Simulation summary

## La2Ni3AuAs4 (P-4m2), neutral Ni-on-Au antisite, 40-atom cell
PBEsol results
mean density of states in a window of roughly ±0.4 eV centred on E$_{F}$: 0.452 states/eV per atom

## Mo (Im-3m)
TPSS results
mean density of states in a window of roughly ±0.4 eV centred on E$_{F}$: 0.683 states/eV per atom

## auricupride (AuCu$_{3}$)
r2SCAN results
mean density of states in a window of roughly ±0.4 eV centred on E$_{F}$: 0.282 states/eV per atom

## iridium cobalt lead oxide (IrCoPbO$_{6}$) (P312)
PBEsol+U results
mean density of states in a window of roughly ±0.4 eV centred on E$_{F}$: 0.576 states/eV per atom

## Hf-V-Rh compound Hf$_{2}$V$_{3}$Rh (R-3m), $\mathrm{Zr_{Hf}}$, 1 in 8
optB88-vdW results
remark: doubtful: the average over energy may be far from the value at the Fermi level itself, and can even change the other way
mean density of states in a window of roughly ±0.4 eV centred on E$_{F}$: 0.955 states/eV per atom

## Si$_{5}$C (Cm)
LDA results
mean density of states in a window of roughly ±0.4 eV centred on E$_{F}$: 0.064 states/eV per atom

## Ta3W3B4 (Cm), Cl substituting for B (site 1 of 3), 1 in 12
HSE06 results
mean density of states in a window of roughly ±0.4 eV centred on E$_{F}$: 0.306 states/eV per atom

## molybdenum gallium boride (Mo$_{3}$Ga$_{3}$B) (Imm2)
r2SCAN results
mean density of states in a window of roughly ±0.4 eV centred on E$_{F}$: 0.704 states/eV per atom